Simulation summary

At the r2SCAN level, K3NbWO7 in Cm, no. 8 shows a net moment of 0.0 μB/atom.

According to r2SCAN, Au2Pb in Fd-3m has a theoretical band gap of 0.0 eV. Experimentally, it has a band gap of 0 eV (a metal, no gap).

According to r2SCAN+rVV10, caesium tetrachloromercurate (Cs2HgCl4) in P21/c, no. 14 has a net moment of 0.0 μB/atom.

At the GW (G₀W₀@r2SCAN) level, Na3Sc(BO3)2 in P21/c, no. 14 shows a theoretical band gap of 6.9 eV.

At the r2SCAN level, antiperovskite Mn3CuN in Pm-3m shows a root-mean-square Fermi velocity of 4.06 10⁵ m/s and an excess of the majority spin's squared plasma frequency over the minority's of 4.8 eV².

According to PBE, HoBiCd2O6 in R3, no. 146 (gap: HSE06, wavelength: 589, thickness: 500) (remark: 4f levels left out) has a theoretical Kane energy of the transition across the least direct gap of 0.05 eV.

At the HSE06 level, Hg2Ge2O5 in C2/m, no. 12 (remark: without LO-TO splitting) shows a top optical phonon of 912 cm-1.

At the r2SCAN+rVV10 level, Li2CaIn in Fm-3m shows an energy of formation of -0.3 eV/atom.